Simulation summary

With DFT-LDA, we obtain for a freestanding sheet of ordered MoTe1.5S0.5 (+2.4% biaxial strain in its plane) a lowest q = 0 optical phonon frequency ν_opt (minus sign if imaginary) of 84.34 cm^-1.
Calculations on ScInGaN3 [No. 15] with r²SCAN+rVV10+SOC (remark: doubtful: it includes the strain energy of another functional's geometry) yield a formation energy of -0.77 eV per atom.
With revTPSS, we obtain for Cs2PbSnBr6 [Fm-3m] a calculated E_g of 1.14 eV.
Calculations on HfWMo2N4 [P3m1] with r2SCAN meta-GGA yield a V/N of 10.4 Å³ per atom.